Task: estimate the r²SCAN on r²SCAN+rVV10 geometries result for the reaction Si-O + HBr → Si-Br + H-O of one molecule with one Si-O bond in amorphous SiO₂ network averaging 1/6 OH group per Si atom (model stoichiometry Si₃₆O₇₅H₆) (for one representative 1.61 Å Si–O bond, attacked Si coordinated by 4 O, leaving O by 2 Si, Si–O–Si angle 156°) (remark: not checked against measurements; the glass is a bond-switching model).
Answer: pre-reactive complex energy relative to the separated reactants (free molecule and empty glass) 0.25 eV

Task: estimate the r²SCAN+rVV10 result for the reaction Si-O + H2S → Si-SH + H-O of one molecule with one Si-O bond in HfSiO₄ with an amorphous structure (one 1.61 Å site chosen for low transition-state and product energies, attacked Si having 4 O nearest neighbours, leaving O having 1 Si and 1 Hf, at an angle of 137° to the bond) (remark: not checked against measurements; a learned potential made the glass; other bonds change too; the search is unsure in glasses with a metal).
Answer: pre-reactive complex energy relative to the separated reactants (free molecule and empty glass) -0.50 eV

Task: estimate the rev-vdW-DF2 on r²SCAN+rVV10 geometries result for the reaction Si-O + HBr → Si-Br + H-O of one molecule with one Si-O bond in organosilicate glass (SiCOH) with CH3/Si = 1/3 (Si₃₀C₁₀O₅₅H₃₀ model) (for one representative 1.61 Å Si–O bond, attacked Si coordinated by 4 O, leaving O by 2 Si, Si–O–Si angle 138°) (remark: not checked against measurements; the glass is a bond-switching model).
Answer: pre-reactive complex energy relative to the separated reactants (free molecule and empty glass) -0.47 eV

Task: estimate the r²SCAN on r²SCAN+rVV10 geometries result for the reaction P=O + H2 → P(H)-OH of one molecule with one P=O bond in borophosphosilicate glass with three B and two P to 14 Si (modelled as Si28B6P4O75) (at one 1.45 Å bond picked for a low product, with the attacked P bonded to 4 O, and the double bond's O to 1 P) (remark: not checked against measurements; the glass is a bond-switching model).
Answer: pre-reactive complex energy relative to the separated reactants (free molecule and empty glass) 0.44 eV

Q: What does rev-vdW-DF2 on r²SCAN+rVV10 geometries give for the reaction Hf-O + H2 → Hf-H + H-O of one molecule with one Hf-O bond in amorphous HfAl2O5 (at one 1.93 Å bond picked for a low transition state, with the attacked Hf bonded to 7 O, and the leaving O to 2 Hf at an angle of 150° to the bond) (remark: not checked against measurements; a learned potential made the glass; the search is unsure in glasses with a metal)?
A: The pre-reactive complex energy relative to the separated reactants (free molecule and empty glass) is 0.62 eV.

Task: estimate the r²SCAN on r²SCAN+rVV10 geometries result for the reaction Y-O + NH3 → Y-NH2 + H-O of one molecule with one Y-O bond in Y₂O₃ with an amorphous structure (one typical site with d(Y–O) = 2.44 Å, CN(attacked Y) = 6 O, CN(leaving O) = 4 Y, ∠Y–O–Y = 100°, 106° and 142° to this bond) (remark: not checked against measurements; a learned potential made the glass; other bonds change too; the search is unsure in glasses with a metal; counted from a lower form of the glass).
Answer: pre-reactive complex energy relative to the separated reactants (free molecule and empty glass) 0.28 eV

Task: estimate the rev-vdW-DF2 on r²SCAN+rVV10 geometries result for the reaction C=C + HBr → C(Br)-CH of one molecule with one C=C bond in amorphous carbon hydrogenated to 36 at.% H (model composition C₉₆H₅₄) (at one 1.35 Å bond picked for a low transition state, with the attacked C bonded to 1 H and 2 C, and the double bond's other C to 1 H and 2 C at angles of 118° and 125° to the bond) (remark: not checked against measurements; the glass is a bond-switching model; the molecule is no longer intact at the start).
Answer: pre-reactive complex energy relative to the separated reactants (free molecule and empty glass) -0.75 eV

Q: What does r²SCAN+rVV10 give for the reaction Si-C + HBr → Si-Br + H-C of one molecule with one Si-C bond in amorphous Si₄₂C₁₀O₆₄ cell representing H-free SiOC with 9 at.% C (one 1.97 Å Si–C bond chosen for a low-energy product, attacked Si bonded to 3 O + 1 C, leaving C bonded to 4 Si, its other bonds at 100°, 110° and 111° to the reacting bond) (remark: not checked against measurements; the glass is a bond-switching model)?
A: The pre-reactive complex energy relative to the separated reactants (free molecule and empty glass) is -0.44 eV.

Q: What does r²SCAN+rVV10 give for the reaction Sr-O + H2 → Sr-H + H-O of one molecule with one Sr-O bond in SrTiO₃ with an amorphous structure (for cleavage of one typical Sr–O bond of length 2.59 Å, Sr center bound to 7 O, departing O bound to 1 Ti and 3 Sr, angles at O of 89°, 97° and 110° to the bond) (remark: not checked against measurements; a learned potential made the glass; other bonds change too; the search is unsure in glasses with a metal)?
A: The pre-reactive complex energy relative to the separated reactants (free molecule and empty glass) is 0.48 eV.

Q: What does r²SCAN on r²SCAN+rVV10 geometries give for the reaction Ge-O + HBr → Ge-Br + H-O of one molecule with one Ge-O bond in amorphous GeO2 (at one 1.75 Å bond picked for a low transition state, with the attacked Ge bonded to 4 O, and the leaving O to 2 Ge at an angle of 127° to the bond) (remark: not checked against measurements; a learned potential made the glass)?
A: The pre-reactive complex energy relative to the separated reactants (free molecule and empty glass) is -0.25 eV.

Q: What does r²SCAN+rVV10 give for the reaction Si-O + H2S → Si-SH + H-O of one molecule with one Si-O bond in Si₂N₂O with an amorphous structure (attack at the Si of one SiO1N3 unit, 1.64 Å bond taken as typical, leaving O shared by 2 Si with a bridging angle of 133°) (remark: not checked against measurements; a learned potential made the glass; other bonds change too)?
A: The pre-reactive complex energy relative to the separated reactants (free molecule and empty glass) is 1.63 eV.

Task: estimate the r²SCAN on r²SCAN+rVV10 geometries result for the reaction Ga-O + NH3 → Ga-NH2 + H-O of one molecule with one Ga-O bond in InGaZnO₄ with an amorphous structure (attack at Ga with 4 O nearest neighbors, breaking a typical 1.84 Å bond to O, which has 2 Ga and 1 Zn neighbors and bond angles of 118° and 122° with that bond) (remark: not checked against measurements; a learned potential made the glass; other bonds change too; the search is unsure in glasses with a metal).
Answer: pre-reactive complex energy relative to the separated reactants (free molecule and empty glass) 0.61 eV